Relaxed structures from a DFT study of these cases:
- an N vacancy with added H near the interface of Si3N4 on the polar faces of GaN
- an N vacancy near the interface of Si3N4 on the polar faces of GaN

They can include metastable forms and reference structures, such as a clean host or a free molecule. Learned potentials proposed many of the starting structures, and made any amorphous part.

A periodic cell (Ga75H22N145Si50, charge +1, net moment 1 μB), relaxed in r2SCAN:
292
Lattice="11.4786 0 0 -0.4415 11.4701 0 -0.2932 -0.2245 23.9293" pbc="T T T"
H 7.199 10.277 0.022
N 10.161 1.244 0.434
N 0.033 6.636 0.552
N 9.186 4.412 0.692
N 1.692 0.448 0.826
N 6.995 1.969 0.801
N 3.841 2.723 0.839
N 0.762 3.575 0.84
N 6.134 4.989 0.769
N 2.176 8.855 0.822
N 10.541 9.643 0.772
N 4.304 11.096 0.782
N 3.054 5.786 0.881
N 8.309 7.36 0.936
N 5.272 8.084 0.902
N 7.408 10.4 1.004
Ga 8.74 2.507 1.24
Ga 0.403 1.685 1.345
Ga 10.138 7.846 1.338
Ga 0.856 10.193 1.342
Ga 9.22 10.986 1.273
Ga 6.528 0.277 1.442
Ga 3.378 0.91 1.444
Ga 5.693 3.177 1.399
Ga 10.952 4.883 1.422
Ga 4.753 6.268 1.411
Ga 1.778 7.035 1.373
Ga 2.584 4.09 1.461
Ga 7.848 5.565 1.463
Ga 3.922 9.343 1.488
Ga 7.005 8.615 1.572
N 0.357 1.744 3.329
N 8.794 2.511 3.267
N 10.11 7.876 3.318
N 0.841 10.138 3.324
N 9.208 10.963 3.26
N 6.535 0.196 3.4
N 3.482 0.952 3.398
N 5.655 3.261 3.364
N 2.571 4.005 3.407
N 10.965 4.845 3.353
N 7.877 5.559 3.392
N 4.809 6.321 3.387
N 1.676 7.093 3.371
N 3.913 9.363 3.412
N 7.014 8.61 3.482
Ga 10.544 9.703 3.864
Ga 1.692 0.461 3.97
Ga 10.091 1.249 3.977
Ga 7.011 1.996 3.95
Ga 3.903 2.736 4.019
Ga 0.806 3.51 3.982
Ga 9.207 4.267 3.976
Ga 6.093 5.029 4.004
Ga 3.018 5.809 3.978
Ga -0.074 6.619 4.032
Ga 8.372 7.339 4.027
Ga 2.123 8.867 4.011
Ga 7.46 10.433 3.996
Ga 4.346 11.158 4.05
Ga 5.231 8.083 4.057
N 10.576 9.814 5.848
N 10.095 1.228 5.95
N 7.003 1.974 5.929
N 0.825 3.48 5.943
N 9.206 4.259 5.937
N 6.073 5.009 5.949
N 1.702 0.458 5.95
N 3.897 2.736 5.973
N 3.004 5.804 5.95
N -0.094 6.554 6
N 8.337 7.305 5.982
N 5.231 8.087 5.996
H 10.343 8.837 5.978
N 2.125 8.867 5.968
N 7.462 10.403 5.956
N 4.343 11.15 5.997
Ga 7.816 5.481 6.549
Ga 6.558 0.196 6.599
Ga 3.454 0.964 6.62
Ga 0.387 1.711 6.623
Ga 8.754 2.475 6.586
Ga 5.66 3.218 6.59
Ga 2.582 4.016 6.6
Ga 10.995 4.701 6.585
Ga 4.766 6.295 6.597
Ga 1.699 7.084 6.593
Ga 7.007 8.618 6.573
Ga 3.897 9.364 6.61
Ga 0.858 10.171 6.633
Ga 9.191 10.944 6.624
Ga 9.932 7.248 7.083
N 8.757 2.477 8.538
N 5.659 3.214 8.541
N 10.993 4.751 8.546
N 7.838 5.507 8.496
N 4.777 6.283 8.546
N 1.697 7.098 8.536
N 7.018 8.618 8.519
N 6.558 0.175 8.562
N 3.455 0.962 8.576
N 0.394 1.717 8.598
N 2.576 4.015 8.56
N 3.895 9.348 8.55
N 0.833 10.162 8.592
N 9.231 10.9 8.573
Ga 9.194 4.27 9.136
Ga 8.266 7.289 9.121
Ga 5.228 8.075 9.145
Ga 10.094 1.225 9.212
Ga 6.991 1.963 9.195
Ga 3.897 2.74 9.226
Ga 6.088 4.985 9.173
Ga 3.009 5.792 9.207
Ga -0.026 6.548 9.155
Ga 2.134 8.869 9.24
Ga 7.464 10.395 9.207
Ga 4.325 11.136 9.182
Ga 1.723 0.451 9.3
Ga 0.849 3.487 9.263
Ga 10.579 9.709 9.375
N -0.075 6.647 11.043
N 8.374 7.381 11.005
N 10.067 1.253 11.145
N 9.198 4.343 11.05
N 6.14 4.988 11.114
N 3.001 5.81 11.146
N 5.256 8.049 11.073
N 4.285 11.096 11.116
N 6.995 1.963 11.159
N 3.9 2.766 11.177
N 0.831 3.533 11.248
N 2.149 8.846 11.188
N 7.447 10.401 11.168
N 1.731 0.442 11.274
N 10.576 9.801 11.407
Ga 6.482 0.158 11.726
Ga 8.773 2.567 11.708
Ga 10.956 4.866 11.663
Ga 7.876 5.62 11.72
Ga 4.797 6.257 11.715
Ga 10.106 7.941 11.732
Ga 7.008 8.596 11.7
Ga 5.671 3.218 11.792
Ga 1.68 7.067 11.82
Ga 3.942 9.287 11.76
Ga 3.501 0.972 11.875
Ga 0.356 1.714 11.869
Ga 2.608 4.058 11.938
Ga 9.129 11.028 11.928
Ga 0.953 10.128 12.06
H 0.211 1.521 13.403
H 3.762 1.122 13.451
N 6.112 0.004 13.555
N 8.951 2.956 13.554
N 10.803 5.205 13.584
N 8.09 5.78 13.626
N 5.018 6.105 13.603
N 10.002 7.819 13.623
N 6.995 8.276 13.579
N 1.404 7.138 13.734
N 4.071 8.684 13.741
N 2.957 4.282 13.804
N 9.035 0.001 13.948
N 5.586 3.138 13.869
H -0.007 4.539 14.007
N 1.59 9.825 13.974
H 6.558 3.388 14.092
Si 9.157 4.577 14.086
H 4.274 9.62 14.128
Si 8.409 7.423 14.152
Si 5.505 7.612 14.196
Si -0.212 6.843 14.269
Si 4.563 4.653 14.364
H 0.454 2.663 14.46
Si 2.395 8.339 14.488
H 9.334 10.975 14.502
Si 5.605 1.333 14.588
Si 6.967 11.182 14.63
Si 8.841 1.725 14.724
N 0.556 3.409 15.152
N 7.262 1.38 15.288
Si 2.181 3.909 15.274
Si 0.906 10.604 15.264
N 1.528 0.812 15.509
N 10.679 10.648 15.68
N 3.377 2.742 15.85
N 9.211 4.335 15.751
N 4.663 0.46 15.908
N 10.105 1.843 15.915
N 5.703 7.652 15.904
N 8.476 7.862 15.855
N 6.597 10.174 15.93
N -0.38 6.794 16.015
N 4.718 4.836 16.091
Si 10.622 3.466 16.18
N 2.814 8.042 16.17
Si -0.095 0.808 16.288
Si 3.027 1.181 16.285
H 9.045 5.12 16.367
N 1.961 5.26 16.399
Si 7.047 8.589 16.448
Si 9.812 7.588 16.902
Si 4.385 7.928 16.904
N 1.297 10.029 16.901
Si 5.278 10.865 16.926
Si 4.547 3.344 16.987
H 6.433 2.065 17.072
Si 3.455 5.397 17.207
Si 0.509 5.757 17.158
Si -0.357 10.2 17.304
N 4.256 9.577 17.533
N 11.081 4.215 17.619
Si 2.519 9.168 17.61
N 5.703 2.362 17.725
H 6.816 6.047 17.844
N 2.599 1.355 17.932
N 10.308 8.918 17.943
N -0.137 0.319 18.007
N 9.403 6.437 18.09
N 4.073 6.701 18.105
N 6.861 0.12 18.176
N 3.503 4.005 18.201
N 7.094 8.767 18.158
H 2.056 0.613 18.346
N 0.612 6.752 18.592
H 8.748 2.143 18.656
Si 7.933 5.993 18.8
Si 2.677 2.735 18.941
Si 7.38 10.362 18.886
N 9.65 2.208 19.122
Si 10.069 3.889 19.059
Si 5.923 1.276 19.157
N 8.362 4.428 19.342
N 2.115 8.853 19.342
Si 10.368 0.687 19.421
Si 10.573 6.515 19.376
N 8.986 10.674 19.507
Si 10.117 9.299 19.649
Si 6.509 8.126 19.725
Si 4.284 6.279 19.831
Si 1.612 7.272 19.947
N 4.984 -0.063 19.956
N 1.302 3.031 19.967
N 3.816 2.305 20.128
N 10.935 4.982 20.082
N 5.435 4.905 20.174
N 2.572 5.863 20.277
N 7.506 6.863 20.254
N 9.906 7.773 20.323
N 4.901 7.926 20.278
N 6.648 9.756 20.323
N 6.406 2.476 20.375
Si 7.122 4.04 20.441
N 2.148 0.323 20.513
Si 1.132 4.658 20.616
N -0.022 9.892 20.602
Si 1.724 10.068 20.588
Si 3.782 0.744 20.799
Si 4.902 3.371 20.76
Si 4.787 9.738 20.808
N 10.994 0.942 21.137
Si 1.135 1.603 21.056
H -0.382 10.706 21.118
Si 8.7 7.378 21.476
H 0.17 8.239 21.527
N 0.711 7.375 21.57
N 3.144 9.879 21.682
Si 7.268 10.1 21.921
N 8.367 0.293 22.145
N 7.369 4.307 22.181
N 0.782 4.837 22.328
N 8.214 8.752 22.33
N 4.522 3.643 22.419
N 9.552 6.034 22.372
N 5.537 10.15 22.411
H 7.564 0.835 22.483
N 4.083 0.943 22.478
Si 9.806 1.27 22.489
N 1.678 2.308 22.541
N 10.124 3.044 22.522
H 5.499 6.13 22.572
Si -0.157 6.244 22.65
Si 8.974 4.405 22.839
Si 5.792 4.731 22.944
Si 3.431 2.412 23.044
Si 0.384 3.36 23.044
Si 4.055 10.83 22.959
H 1.952 8.607 23.73
H 10.166 9.388 23.68
H 5.026 7.918 23.811
H 7.958 7.292 23.854

A periodic cell (Ga75H22N145Si50, charge +1, net moment 1 μB), relaxed in r2SCAN:
292
Lattice="11.4786 0 0 -0.4415 11.4701 0 -0.2932 -0.2245 23.9293" pbc="T T T"
H 7.244 10.327 0.019
N 10.152 1.231 0.445
N 0.024 6.629 0.546
N 9.177 4.404 0.682
N 1.673 0.426 0.848
N 6.981 1.972 0.787
N 3.828 2.714 0.837
N 0.754 3.566 0.835
N 6.12 4.984 0.758
N 2.15 8.86 0.839
N 10.528 9.635 0.786
N 4.29 11.092 0.779
N 3.043 5.779 0.869
N 8.294 7.354 0.918
N 5.245 8.081 0.88
N 7.409 10.412 1.011
Ga 8.727 2.501 1.232
Ga 10.124 7.839 1.337
Ga 9.226 10.973 1.315
Ga 6.513 0.281 1.43
Ga 3.36 0.902 1.449
Ga 0.395 1.681 1.35
Ga 5.679 3.175 1.397
Ga 10.943 4.875 1.412
Ga 7.835 5.558 1.445
Ga 4.741 6.263 1.401
Ga 1.771 7.032 1.365
Ga 0.824 10.181 1.395
Ga 2.573 4.085 1.458
Ga 6.982 8.615 1.528
Ga 3.902 9.341 1.486
N 0.349 1.745 3.33
N 8.78 2.508 3.254
N 10.956 4.834 3.337
N 10.089 7.845 3.308
N 9.21 10.932 3.31
N 6.509 0.206 3.384
N 3.452 0.949 3.404
N 5.638 3.261 3.361
N 2.558 4.005 3.405
N 7.859 5.545 3.367
N 4.8 6.319 3.376
N 1.677 7.094 3.358
N 6.982 8.61 3.437
N 3.891 9.367 3.409
N 0.788 10.12 3.382
Ga 6.998 2.001 3.941
Ga 1.663 0.45 3.987
Ga 10.081 1.251 3.959
Ga 3.886 2.735 4.019
Ga 0.793 3.511 3.989
Ga 9.198 4.268 3.965
Ga 6.085 5.03 4.003
Ga 3.011 5.808 3.971
Ga -0.068 6.604 4.006
Ga 8.329 7.332 3.981
Ga 5.213 8.084 4.04
Ga 2.108 8.866 4.023
Ga 10.511 9.628 3.991
Ga 7.422 10.427 3.962
Ga 4.325 11.163 4.043
N 10.086 1.248 5.921
N 6.996 1.993 5.919
N 9.204 4.28 5.921
N 6.093 5.031 5.949
N 3.007 5.811 5.944
N 8.3 7.332 5.925
N 7.407 10.417 5.912
N 1.664 0.446 5.971
N 3.885 2.743 5.974
N 0.8 3.511 5.952
N -0.08 6.583 5.966
N 5.212 8.099 5.979
N 2.115 8.884 5.98
N 10.487 9.61 6.008
N 4.321 11.167 5.991
Ga 7.859 5.541 6.54
Ga 6.987 8.632 6.542
Ga 9.159 10.947 6.485
Ga 6.534 0.22 6.578
Ga 3.427 0.969 6.618
Ga 0.37 1.734 6.614
Ga 8.749 2.501 6.568
Ga 5.658 3.245 6.579
Ga 2.568 4.028 6.591
Ga 10.969 4.783 6.577
Ga 4.771 6.303 6.584
Ga 1.703 7.092 6.58
Ga 10.041 7.806 6.634
Ga 3.89 9.379 6.596
Ga 0.787 10.144 6.64
N 9.053 11.047 8.444
N 6.524 0.218 8.546
N 8.761 2.508 8.526
N 5.67 3.251 8.533
N 10.991 4.81 8.535
N 7.875 5.565 8.48
N 4.784 6.301 8.536
N 1.702 7.114 8.531
N 7.051 8.633 8.495
N 3.95 9.366 8.541
N 3.449 0.991 8.577
N 0.394 1.739 8.597
N 2.578 4.033 8.553
N 0.903 10.178 8.623
H 9.66 10.238 8.608
Ga 8.409 7.348 9.046
Ga 9.202 4.308 9.115
Ga 6.124 5.027 9.149
Ga -0.078 6.624 9.117
Ga 5.276 8.075 9.132
Ga 10.1 1.274 9.2
Ga 6.992 1.996 9.181
Ga 3.907 2.771 9.215
Ga 0.843 3.531 9.243
Ga 3.011 5.807 9.198
Ga 2.235 8.858 9.228
Ga 7.374 10.414 9.192
Ga 4.314 11.166 9.177
Ga 1.73 0.485 9.314
Ga 10.99 9.382 9.659
N 9.215 4.348 11.037
N -0.055 6.657 11.046
N 8.406 7.4 10.979
N 10.082 1.249 11.128
N 7.008 1.972 11.148
N 6.163 5.004 11.096
N 3.017 5.821 11.14
N 5.279 8.056 11.065
N 7.463 10.406 11.149
N 4.298 11.107 11.112
N 3.918 2.784 11.169
N 0.843 3.541 11.235
N 2.169 8.857 11.191
N 1.752 0.455 11.294
N 10.635 9.787 11.532
Ga 10.973 4.873 11.648
Ga 6.498 0.169 11.72
Ga 8.786 2.575 11.692
Ga 7.897 5.638 11.692
Ga 4.816 6.262 11.704
Ga 7.036 8.591 11.687
Ga 5.691 3.237 11.78
Ga 1.695 7.07 11.821
Ga 10.105 7.899 11.796
Ga 3.973 9.294 11.759
Ga 3.528 0.997 11.871
Ga 0.367 1.728 11.865
Ga 2.619 4.069 11.929
Ga 9.143 11.032 11.916
Ga 1.025 10.156 12.135
H 0.201 1.528 13.396
N 6.122 -0.008 13.545
H 3.806 1.14 13.451
N 8.967 2.95 13.54
N 10.818 5.2 13.577
N 8.102 5.774 13.607
N 5.029 6.102 13.595
N 7.01 8.271 13.573
N 1.415 7.143 13.738
N 10.01 7.805 13.666
N 4.087 8.68 13.74
N 2.963 4.282 13.799
N 9.044 -0.007 13.934
N 5.597 3.141 13.86
H 0.006 4.527 13.994
N 1.632 9.83 14.001
H 6.566 3.39 14.092
Si 9.169 4.572 14.071
H 4.29 9.614 14.131
Si 8.411 7.407 14.164
Si 5.519 7.607 14.191
Si -0.196 6.828 14.286
Si 4.571 4.65 14.357
H 0.463 2.654 14.458
Si 2.418 8.329 14.497
H 9.344 10.968 14.488
Si 5.606 1.326 14.573
Si 6.975 11.175 14.624
Si 8.849 1.72 14.712
N 0.564 3.402 15.149
N 7.27 1.375 15.273
Si 2.188 3.905 15.27
Si 0.918 10.598 15.282
N 1.532 0.806 15.509
N 9.219 4.328 15.736
N 10.688 10.636 15.682
N 3.384 2.735 15.841
N 4.669 0.452 15.9
N 10.11 1.834 15.906
N 5.709 7.647 15.9
N 8.475 7.844 15.864
N 6.606 10.168 15.926
N -0.372 6.779 16.026
N 4.722 4.831 16.086
Si 10.627 3.458 16.174
N 2.822 8.031 16.175
Si -0.094 0.799 16.288
Si 3.034 1.176 16.28
H 9.045 5.109 16.356
N 1.964 5.252 16.399
Si 7.051 8.583 16.45
Si 9.816 7.574 16.906
Si 4.394 7.919 16.906
N 1.302 10.02 16.913
Si 5.284 10.859 16.922
Si 4.552 3.338 16.982
H 6.437 2.057 17.07
Si 3.46 5.39 17.205
Si 0.513 5.741 17.166
Si -0.355 10.19 17.309
N 4.262 9.569 17.53
N 11.082 4.201 17.616
Si 2.527 9.158 17.616
N 5.706 2.354 17.72
H 6.82 6.037 17.837
N 2.603 1.348 17.925
N 10.309 8.907 17.944
N -0.139 0.31 18.006
N 9.406 6.423 18.093
N 4.081 6.691 18.104
N 6.861 0.113 18.174
N 3.506 3.995 18.195
N 7.092 8.76 18.158
H 2.063 0.604 18.34
N 0.614 6.739 18.597
H 8.74 2.131 18.664
Si 7.933 5.982 18.798
Si 2.679 2.726 18.936
Si 7.378 10.354 18.886
N 9.647 2.196 19.119
Si 10.066 3.876 19.055
Si 5.918 1.267 19.155
N 8.36 4.416 19.338
N 2.119 8.839 19.343
Si 10.365 0.676 19.422
Si 10.574 6.502 19.38
N 8.985 10.662 19.505
Si 10.115 9.287 19.65
Si 6.507 8.117 19.725
Si 4.286 6.268 19.831
N 4.981 -0.076 19.953
N 1.306 3.02 19.965
Si 1.614 7.259 19.951
N 3.822 2.29 20.116
N 10.934 4.966 20.08
N 5.434 4.892 20.17
N 7.504 6.852 20.25
N 2.574 5.851 20.276
N 9.905 7.762 20.323
N 4.9 7.915 20.279
N 6.644 9.746 20.322
N 6.406 2.463 20.373
Si 7.119 4.029 20.437
N 2.146 0.312 20.506
Si 1.132 4.645 20.616
N -0.022 9.88 20.6
Si 1.723 10.057 20.587
Si 3.779 0.732 20.795
Si 4.901 3.358 20.757
Si 4.784 9.728 20.808
N 10.991 0.929 21.136
Si 1.133 1.59 21.053
H -0.382 10.694 21.116
Si 8.697 7.365 21.473
H 0.17 8.227 21.526
N 0.71 7.362 21.569
N 3.14 9.869 21.681
Si 7.262 10.087 21.92
N 8.364 0.279 22.143
N 7.362 4.298 22.175
N 0.777 4.823 22.325
N 8.208 8.739 22.326
N 4.513 3.633 22.413
N 9.549 6.02 22.364
N 5.531 10.142 22.41
H 7.559 0.826 22.471
N 4.077 0.935 22.472
Si 9.802 1.253 22.494
N 1.672 2.292 22.539
N 10.118 3.028 22.519
H 5.492 6.121 22.559
Si -0.161 6.232 22.649
Si 8.968 4.392 22.833
Si 5.782 4.723 22.935
Si 3.424 2.401 23.043
Si 0.377 3.346 23.04
Si 4.048 10.822 22.957
H 1.908 8.638 23.746
H 10.168 9.399 23.693
H 7.954 7.282 23.836
H 4.98 7.912 23.789

A periodic cell (Ga75H22N145Si50), relaxed in r2SCAN:
292
Lattice="11.4786 0 0 -0.4415 11.4701 0 -0.2932 -0.2245 23.9293" pbc="T T T"
H 7.24 10.37 0.011
N 10.149 1.229 0.45
N 0.018 6.626 0.542
N 9.175 4.397 0.681
N 6.98 1.968 0.795
N 3.824 2.712 0.84
N 0.748 3.563 0.84
N 6.108 4.977 0.754
N 2.139 8.859 0.839
N 10.521 9.635 0.781
N 4.289 11.092 0.78
N 1.665 0.43 0.853
N 3.03 5.775 0.866
N 8.28 7.351 0.909
N 5.23 8.078 0.868
N 7.407 10.42 1.003
Ga 8.725 2.494 1.258
Ga 10.113 7.839 1.336
Ga 9.224 10.971 1.332
Ga 0.386 1.681 1.375
Ga 5.676 3.169 1.41
Ga 10.937 4.874 1.425
Ga 7.826 5.549 1.437
Ga 4.728 6.261 1.404
Ga 1.76 7.03 1.377
Ga 0.815 10.183 1.405
Ga 6.512 0.28 1.456
Ga 3.354 0.9 1.46
Ga 2.565 4.084 1.472
Ga 6.967 8.626 1.511
Ga 3.891 9.34 1.487
N 8.783 2.494 3.277
N 10.946 4.838 3.345
N 7.845 5.52 3.347
N 10.071 7.84 3.292
N 9.211 10.928 3.31
N 6.514 0.201 3.404
N 3.45 0.946 3.409
N 0.334 1.747 3.352
N 5.63 3.252 3.367
N 2.544 4.003 3.414
N 4.785 6.315 3.373
N 1.658 7.093 3.36
N 6.958 8.629 3.412
N 3.879 9.371 3.403
N 0.778 10.122 3.379
Ga 8.294 7.324 3.938
Ga 1.657 0.451 3.999
Ga 10.075 1.225 4.012
Ga 6.997 1.998 3.966
Ga 3.876 2.734 4.032
Ga 0.775 3.518 4.017
Ga 9.193 4.264 3.983
Ga 6.072 5.025 4.006
Ga 2.993 5.811 3.986
Ga -0.093 6.613 4.032
Ga 5.199 8.086 4.033
Ga 2.096 8.866 4.027
Ga 10.501 9.617 4.011
Ga 7.441 10.427 3.995
Ga 4.325 11.159 4.057
N 8.208 7.304 5.83
N 6.999 1.991 5.939
N 9.201 4.271 5.938
N 6.064 5.016 5.947
N 2.981 5.817 5.949
N 7.452 10.418 5.946
N 1.664 0.462 5.967
N 10.084 1.202 5.98
N 3.874 2.746 5.983
N 0.775 3.532 5.978
N -0.12 6.611 5.98
N 5.177 8.099 5.966
N 2.11 8.889 5.971
N 10.499 9.576 5.985
N 4.336 11.167 6.002
Ga 7.835 5.531 6.524
Ga 6.954 8.63 6.513
Ga 6.562 0.207 6.597
Ga 3.43 0.966 6.623
Ga 0.367 1.744 6.638
Ga 8.762 2.488 6.596
Ga 5.65 3.235 6.591
Ga 2.552 4.035 6.603
Ga 10.954 4.831 6.634
Ga 4.75 6.303 6.584
Ga 1.669 7.107 6.599
Ga 3.872 9.38 6.609
Ga 0.783 10.15 6.636
Ga 9.224 10.872 6.643
Ga 9.926 7.795 6.668
N 5.675 3.242 8.548
N 7.856 5.563 8.48
N 4.781 6.295 8.538
N 1.74 7.143 8.537
N 6.989 8.65 8.463
N 6.595 0.199 8.565
N 3.483 0.997 8.579
N 0.398 1.782 8.615
N 8.792 2.497 8.556
N 2.569 4.045 8.565
N 10.979 4.943 8.594
N 3.932 9.377 8.55
N 0.905 10.236 8.589
N 9.305 10.824 8.611
Ga 8.488 7.432 8.735
Ga 9.208 4.337 9.112
Ga 6.128 5.032 9.125
Ga 5.261 8.083 9.111
Ga 10.12 1.189 9.198
Ga 7.015 1.988 9.183
Ga 3.899 2.778 9.206
Ga 0.806 3.597 9.242
Ga 2.997 5.829 9.189
Ga -0.08 6.924 9.206
Ga 2.174 8.911 9.223
Ga 7.501 10.384 9.175
Ga 4.355 11.16 9.162
Ga 1.74 0.505 9.288
Ga 10.729 9.546 9.382
H 8.792 6.544 10.797
N 8.551 7.538 10.806
N 10.086 1.257 11.14
N 9.175 4.375 11.069
N 6.093 4.962 11.096
N 3.007 5.815 11.143
N -0.032 6.649 11.125
N 5.29 8.033 11.056
N 4.318 11.101 11.107
N 7.012 1.955 11.164
N 3.889 2.772 11.17
N 0.821 3.553 11.246
N 2.185 8.861 11.195
N 7.488 10.365 11.157
N 1.77 0.474 11.288
N 10.649 9.862 11.478
Ga 7.05 8.549 11.646
Ga 6.525 0.126 11.709
Ga 8.799 2.549 11.695
Ga 10.97 4.895 11.665
Ga 4.78 6.263 11.699
Ga 3.979 9.286 11.739
Ga 3.538 0.977 11.848
Ga 5.647 3.17 11.778
Ga 1.707 7.078 11.832
Ga 10.233 8.023 11.763
Ga 0.374 1.731 11.857
Ga 2.596 4.07 11.923
Ga 7.725 5.345 11.893
Ga 9.169 11.024 11.911
Ga 1.008 10.164 12.069
H 0.213 1.547 13.394
N 6.125 -0.045 13.538
H 3.909 1.153 13.455
N 7.024 8.231 13.536
N 8.964 2.953 13.554
N 10.826 5.193 13.61
N 5.046 6.082 13.588
N 10.022 7.802 13.638
N 8.119 5.758 13.664
N 4.101 8.664 13.736
N 5.585 3.13 13.85
N 2.956 4.274 13.8
N 1.431 7.139 13.757
N 9.037 0.003 13.953
H 0.022 4.525 14.016
N 1.641 9.83 13.99
H 6.555 3.358 14.096
Si 9.21 4.555 14.114
H 4.315 9.602 14.112
Si 8.435 7.424 14.15
Si 5.527 7.592 14.178
Si 4.566 4.636 14.349
Si -0.184 6.832 14.28
Si 5.556 1.292 14.534
H 0.46 2.643 14.464
Si 2.426 8.337 14.493
H 9.339 10.973 14.492
Si 6.97 11.18 14.626
Si 8.832 1.713 14.722
N 0.566 3.381 15.167
N 7.239 1.376 15.259
Si 2.188 3.893 15.272
Si 0.922 10.586 15.271
N 1.527 0.795 15.508
N 10.693 10.619 15.684
N 3.382 2.72 15.84
N 9.222 4.31 15.774
N 4.654 0.427 15.897
N 10.101 1.82 15.917
N 5.721 7.639 15.891
N 8.487 7.854 15.854
N 6.607 10.162 15.924
N -0.37 6.778 16.025
N 4.722 4.818 16.079
Si 10.635 3.436 16.196
N 2.833 8.027 16.176
Si -0.097 0.784 16.283
Si 3.028 1.161 16.282
H 9.072 5.102 16.388
N 1.967 5.244 16.4
Si 7.058 8.58 16.446
Si 9.822 7.575 16.904
Si 4.404 7.911 16.899
N 1.312 10.016 16.912
Si 5.283 10.85 16.917
H 6.423 2.033 17.05
Si 4.55 3.324 16.976
Si 3.465 5.381 17.201
Si 0.517 5.738 17.164
Si -0.343 10.182 17.31
N 4.274 9.557 17.537
N 11.093 4.194 17.628
Si 2.536 9.149 17.613
N 5.703 2.338 17.711
H 6.825 6.027 17.832
N 2.597 1.342 17.926
N 10.317 8.902 17.947
N -0.136 0.301 18.007
N 9.408 6.42 18.088
N 4.092 6.681 18.099
N 6.863 0.106 18.171
N 3.508 3.986 18.191
N 7.1 8.752 18.155
H 2.052 0.601 18.341
N 0.617 6.734 18.596
H 8.745 2.127 18.669
Si 7.936 5.975 18.795
Si 2.679 2.72 18.935
Si 7.38 10.347 18.884
Si 5.918 1.26 19.149
N 9.653 2.191 19.121
Si 10.072 3.871 19.063
N 8.365 4.411 19.34
N 2.123 8.833 19.343
Si 10.37 0.669 19.424
Si 10.577 6.498 19.378
N 8.987 10.657 19.506
Si 6.509 8.111 19.723
Si 10.117 9.281 19.651
Si 4.29 6.261 19.828
N 4.981 -0.081 19.95
N 1.308 3.015 19.968
Si 1.616 7.254 19.952
N 3.825 2.283 20.111
N 10.937 4.965 20.083
N 5.436 4.885 20.165
N 7.505 6.845 20.245
N 2.578 5.846 20.274
N 9.905 7.755 20.321
N 4.902 7.909 20.277
N 6.645 9.741 20.319
N 6.408 2.458 20.366
Si 7.121 4.024 20.438
N 2.147 0.307 20.508
Si 1.133 4.639 20.621
N -0.02 9.874 20.6
Si 1.726 10.052 20.587
Si 3.781 0.727 20.795
Si 4.901 3.351 20.754
Si 4.785 9.725 20.807
N 10.993 0.921 21.139
Si 1.133 1.584 21.058
H -0.379 10.689 21.116
Si 8.699 7.355 21.472
H 0.173 8.219 21.526
N 0.71 7.353 21.567
N 3.142 9.867 21.68
Si 7.264 10.08 21.92
N 8.366 0.271 22.146
N 7.36 4.291 22.174
N 0.776 4.816 22.327
N 8.208 8.731 22.317
N 4.509 3.627 22.407
N 9.547 6.01 22.359
N 5.532 10.14 22.406
H 7.564 0.811 22.495
N 4.079 0.932 22.471
Si 9.803 1.247 22.508
N 1.672 2.288 22.541
N 10.119 3.021 22.517
H 5.492 6.111 22.552
Si -0.162 6.224 22.655
Si 8.966 4.382 22.838
Si 5.777 4.714 22.937
Si 3.423 2.397 23.049
Si 0.376 3.34 23.049
Si 4.052 10.822 22.963
H 1.894 8.632 23.746
H 10.162 9.406 23.689
H 7.941 7.274 23.827
H 4.955 7.902 23.777
